Relaxed structures from a DFT study of the reaction Et* + H* → C2H6 (ligand's removal by adsorbed hydrogen; following C2H6 → Et* + H*) on bare Al(111)

They can include metastable forms and reference structures, such as a clean host or a free molecule. Learned potentials proposed many of the starting structures, and made any amorphous part.

A slab (Al64C2H6), relaxed in r2SCAN+rVV10 with the first 32 atoms held:
72
Lattice="11.281 0 0 -5.6405 9.7696 0 0 0 25" pbc="T T F"
Al 0 1.628 6
Al 2.82 1.628 6
Al 5.641 1.628 6
Al 8.461 1.628 6
Al -1.41 4.071 6
Al 1.41 4.071 6
Al 4.23 4.071 6
Al 7.051 4.071 6
Al -2.82 6.513 6
Al 0 6.513 6
Al 2.82 6.513 6
Al 5.641 6.513 6
Al -4.23 8.956 6
Al -1.41 8.956 6
Al 1.41 8.956 6
Al 4.23 8.956 6
Al 1.41 0.814 8.303
Al 4.23 0.814 8.303
Al 7.051 0.814 8.303
Al 9.871 0.814 8.303
Al 0 3.257 8.303
Al 2.82 3.257 8.303
Al 5.64 3.257 8.303
Al 8.461 3.257 8.303
Al -1.41 5.699 8.303
Al 1.41 5.699 8.303
Al 4.23 5.699 8.303
Al 7.051 5.699 8.303
Al -2.82 8.141 8.303
Al 0 8.141 8.303
Al 2.82 8.141 8.303
Al 5.641 8.141 8.303
Al 5.638 0 10.581
Al 4.226 2.445 10.607
Al 7.048 2.444 10.581
Al 9.871 2.438 10.573
Al 1.42 2.474 10.634
Al -2.814 4.887 10.574
Al 0.035 4.863 10.602
Al 2.798 4.86 10.63
Al 5.655 4.896 10.566
Al -4.229 7.327 10.578
Al -1.407 7.321 10.577
Al 1.412 7.329 10.574
Al 4.239 7.323 10.585
Al -5.632 9.766 10.586
Al -2.822 9.751 10.566
Al 2.822 9.768 10.582
Al -1.453 4.069 12.846
Al 0.002 1.634 12.873
Al 2.818 1.551 12.868
Al 5.656 1.619 12.882
Al 8.46 1.624 12.898
Al 4.291 4.111 12.867
Al 7.054 4.072 12.899
Al -2.837 6.52 12.885
Al -0.019 6.544 12.854
Al 2.811 6.507 12.866
Al 5.65 6.526 12.896
Al -4.239 8.937 12.897
Al -1.409 8.947 12.901
Al 1.41 8.959 12.901
Al 4.23 8.953 12.899
Al 1.294 4.129 13.447
H 3.009 3.15 13.722
C 1.297 4.115 15.465
H 1.47 3.076 15.77
H 2.186 4.675 15.779
H -0.843 4.102 15.888
H -0.133 5.711 15.89
C 0.055 4.667 16.158
H 0.145 4.625 17.248

A slab (Al64C2H6), relaxed in r2SCAN+rVV10 with the first 32 atoms held:
72
Lattice="11.281 0 0 -5.6405 9.7696 0 0 0 25" pbc="T T F"
Al 0 1.628 6
Al 2.82 1.628 6
Al 5.641 1.628 6
Al 8.461 1.628 6
Al -1.41 4.071 6
Al 1.41 4.071 6
Al 4.23 4.071 6
Al 7.051 4.071 6
Al -2.82 6.513 6
Al 0 6.513 6
Al 2.82 6.513 6
Al 5.641 6.513 6
Al -4.23 8.956 6
Al -1.41 8.956 6
Al 1.41 8.956 6
Al 4.23 8.956 6
Al 1.41 0.814 8.303
Al 4.23 0.814 8.303
Al 7.051 0.814 8.303
Al 9.871 0.814 8.303
Al 0 3.257 8.303
Al 2.82 3.257 8.303
Al 5.64 3.257 8.303
Al 8.461 3.257 8.303
Al -1.41 5.699 8.303
Al 1.41 5.699 8.303
Al 4.23 5.699 8.303
Al 7.051 5.699 8.303
Al -2.82 8.141 8.303
Al 0 8.141 8.303
Al 2.82 8.141 8.303
Al 5.641 8.141 8.303
Al 5.636 0.001 10.581
Al 8.462 0 10.581
Al 4.225 2.444 10.606
Al 7.048 2.445 10.581
Al 9.87 2.44 10.573
Al 1.421 2.474 10.631
Al -2.811 4.886 10.579
Al 0.037 4.865 10.613
Al 2.799 4.861 10.624
Al 5.658 4.896 10.564
Al -4.228 7.326 10.58
Al -1.408 7.319 10.581
Al 1.41 7.331 10.573
Al 4.24 7.324 10.58
Al -2.822 9.75 10.567
Al -5.631 9.766 10.584
Al 0.001 1.638 12.865
Al 2.819 1.552 12.868
Al 5.652 1.618 12.882
Al 8.455 1.623 12.901
Al -1.45 4.067 12.857
Al 4.293 4.112 12.86
Al 7.055 4.07 12.898
Al -2.835 6.517 12.895
Al 2.819 6.515 12.855
Al 5.654 6.528 12.891
Al -0.021 6.552 12.862
Al -4.239 8.939 12.897
Al -1.413 8.946 12.901
Al 1.408 8.959 12.9
Al 4.233 8.958 12.897
Al 1.318 4.143 13.428
H 3.011 3.151 13.728
C 1.254 4.141 15.444
H 0.271 4.534 15.731
H 1.261 3.089 15.756
H 3.354 4.536 15.895
H 2.34 5.976 15.904
C 2.36 4.911 16.16
H 2.27 4.84 17.248

A slab (Al64C2H6), relaxed in r2SCAN+rVV10 with the first 32 atoms held:
72
Lattice="11.281 0 0 -5.6405 9.7696 0 0 0 25" pbc="T T F"
Al 0 1.628 6
Al 2.82 1.628 6
Al 5.641 1.628 6
Al 8.461 1.628 6
Al -1.41 4.071 6
Al 1.41 4.071 6
Al 4.23 4.071 6
Al 7.051 4.071 6
Al -2.82 6.513 6
Al 0 6.513 6
Al 2.82 6.513 6
Al 5.641 6.513 6
Al -4.23 8.956 6
Al -1.41 8.956 6
Al 1.41 8.956 6
Al 4.23 8.956 6
Al 1.41 0.814 8.303
Al 4.23 0.814 8.303
Al 7.051 0.814 8.303
Al 9.871 0.814 8.303
Al 0 3.257 8.303
Al 2.82 3.257 8.303
Al 5.64 3.257 8.303
Al 8.461 3.257 8.303
Al -1.41 5.699 8.303
Al 1.41 5.699 8.303
Al 4.23 5.699 8.303
Al 7.051 5.699 8.303
Al -2.82 8.141 8.303
Al 0 8.141 8.303
Al 2.82 8.141 8.303
Al 5.641 8.141 8.303
Al 5.637 0.001 10.582
Al 8.462 -0.001 10.582
Al 4.227 2.447 10.607
Al 7.048 2.445 10.581
Al 9.868 2.442 10.573
Al 1.42 2.472 10.62
Al -2.813 4.886 10.581
Al 0.036 4.863 10.613
Al 2.799 4.86 10.632
Al 5.656 4.896 10.567
Al -4.229 7.326 10.58
Al -1.407 7.319 10.579
Al 1.411 7.329 10.573
Al 4.239 7.323 10.584
Al -2.821 9.749 10.562
Al -5.633 9.764 10.581
Al -0.002 1.637 12.856
Al 2.812 1.555 12.859
Al 5.652 1.622 12.884
Al 8.455 1.627 12.9
Al -1.452 4.072 12.863
Al 4.296 4.114 12.871
Al 7.056 4.074 12.901
Al -2.835 6.522 12.895
Al 2.814 6.51 12.864
Al 5.651 6.53 12.897
Al -0.022 6.552 12.859
Al -4.239 8.938 12.891
Al -1.411 8.954 12.9
Al 1.41 8.961 12.9
Al 4.23 8.957 12.899
Al 1.305 4.126 13.432
H 2.999 3.149 13.719
C 1.282 4.178 15.448
H 0.411 4.776 15.741
H 2.162 4.755 15.756
H 2.121 2.212 15.894
H 0.361 2.253 15.913
C 1.258 2.829 16.163
H 1.274 2.943 17.252

A slab (Al64C2H6), relaxed in r2SCAN+rVV10 with the first 32 atoms held:
72
Lattice="11.281 0 0 -5.6405 9.7696 0 0 0 25" pbc="T T F"
Al 0 1.628 6
Al 2.82 1.628 6
Al 5.64 1.628 6
Al 8.461 1.628 6
Al -1.41 4.071 6
Al 1.41 4.071 6
Al 4.23 4.071 6
Al 7.051 4.071 6
Al -2.82 6.513 6
Al 0 6.513 6
Al 2.82 6.513 6
Al 5.64 6.513 6
Al -4.23 8.956 6
Al -1.41 8.956 6
Al 1.41 8.956 6
Al 4.23 8.956 6
Al 1.41 0.814 8.303
Al 4.23 0.814 8.303
Al 7.051 0.814 8.303
Al 9.871 0.814 8.303
Al 0 3.257 8.303
Al 2.82 3.257 8.303
Al 5.64 3.257 8.303
Al 8.461 3.257 8.303
Al -1.41 5.699 8.303
Al 1.41 5.699 8.303
Al 4.23 5.699 8.303
Al 7.051 5.699 8.303
Al -2.82 8.141 8.303
Al 0 8.141 8.303
Al 2.82 8.141 8.303
Al 5.64 8.141 8.303
Al 5.636 0.001 10.581
Al 8.462 0 10.581
Al 4.227 2.446 10.606
Al 7.048 2.445 10.581
Al 9.868 2.441 10.573
Al 1.422 2.472 10.621
Al -2.812 4.887 10.58
Al 0.037 4.862 10.614
Al 2.799 4.859 10.631
Al 5.657 4.896 10.567
Al -4.228 7.326 10.579
Al -1.407 7.32 10.579
Al 1.411 7.329 10.573
Al 4.239 7.323 10.584
Al -2.82 9.75 10.564
Al -5.633 9.764 10.581
Al -0.004 1.635 12.854
Al 2.815 1.555 12.864
Al 5.653 1.621 12.88
Al 8.452 1.628 12.902
Al -1.457 4.07 12.865
Al 4.296 4.11 12.874
Al 7.055 4.078 12.9
Al -2.835 6.526 12.894
Al 2.812 6.511 12.864
Al 5.649 6.53 12.894
Al -0.022 6.553 12.858
Al -4.239 8.939 12.895
Al -1.409 8.953 12.9
Al 1.411 8.962 12.899
Al 4.23 8.956 12.894
Al 1.306 4.121 13.42
H 3.01 3.144 13.731
C 1.277 4.182 15.435
H 2.193 4.699 15.746
H 0.447 4.839 15.723
H 1.981 2.163 15.89
H 0.227 2.325 15.896
C 1.16 2.839 16.151
H 1.176 2.957 17.239

A slab (Al64C2H6), relaxed in r2SCAN+rVV10 with the first 32 atoms held:
72
Lattice="11.281 0 0 -5.6405 9.7696 0 0 0 25" pbc="T T F"
Al 0 1.628 6
Al 2.82 1.628 6
Al 5.64 1.628 6
Al 8.461 1.628 6
Al -1.41 4.071 6
Al 1.41 4.071 6
Al 4.23 4.071 6
Al 7.051 4.071 6
Al -2.82 6.513 6
Al 0 6.513 6
Al 2.82 6.513 6
Al 5.64 6.513 6
Al -4.23 8.956 6
Al -1.41 8.956 6
Al 1.41 8.956 6
Al 4.23 8.956 6
Al 1.41 0.814 8.303
Al 4.23 0.814 8.303
Al 7.051 0.814 8.303
Al 9.871 0.814 8.303
Al 0 3.257 8.303
Al 2.82 3.257 8.303
Al 5.64 3.257 8.303
Al 8.461 3.257 8.303
Al -1.41 5.699 8.303
Al 1.41 5.699 8.303
Al 4.23 5.699 8.303
Al 7.051 5.699 8.303
Al -2.82 8.141 8.303
Al 0 8.141 8.303
Al 2.82 8.141 8.303
Al 5.64 8.141 8.303
Al 5.637 0.001 10.582
Al 4.227 2.446 10.607
Al 7.048 2.445 10.58
Al 9.869 2.442 10.573
Al 1.421 2.473 10.622
Al -2.812 4.886 10.581
Al 0.037 4.863 10.612
Al 2.799 4.86 10.632
Al 5.657 4.896 10.567
Al -4.229 7.326 10.58
Al -1.407 7.319 10.579
Al 1.411 7.329 10.573
Al 4.239 7.322 10.585
Al -2.821 9.75 10.564
Al -5.633 9.764 10.582
Al 2.821 9.768 10.58
Al -0.001 1.634 12.856
Al 2.814 1.559 12.862
Al 5.653 1.623 12.883
Al 8.455 1.625 12.898
Al -1.449 4.068 12.863
Al 4.299 4.114 12.868
Al 7.06 4.075 12.901
Al -2.831 6.523 12.895
Al 2.815 6.51 12.865
Al 5.655 6.531 12.897
Al -0.019 6.55 12.857
Al -4.236 8.94 12.892
Al -1.41 8.953 12.901
Al 1.41 8.96 12.899
Al 4.23 8.955 12.897
Al 1.308 4.127 13.438
H 3.006 3.15 13.729
C 1.28 4.185 15.453
H 0.477 4.872 15.745
H 2.216 4.665 15.764
H 1.898 2.136 15.892
H 0.154 2.376 15.918
C 1.111 2.846 16.167
H 1.143 2.955 17.256
